Ta4PuO12 (space group I4/mmm) was studied in r2SCAN, where its conduction-band density-of-states effective mass equals 14 m_0, its CB effective density of states at 300 K equals 1.3e+21 cm^-3, its spacing of the two lowest conduction bands in the spin channel of the CBM equals 0.05 eV, its hole mass equals 7.1 m_0, its hole DOS effective mass equals 6.2 m_0 and its effective density of states for holes at T = 300 K equals 3.9e+20 cm^-3.
C18H12F4 (space group P-1) was studied in r²SCAN+rVV10, where its conduction-band density-of-states effective mass equals 5.8 m_0, its CB effective density of states at 300 K equals 3.5e+20 cm^-3, its CB1–CB2 separation equals 1.04 eV, its hole mass equals 0.84 m_0, its hole DOS effective mass equals 1.8 m_0 and its effective density of states for holes at T = 300 K equals 6.2e+19 cm^-3.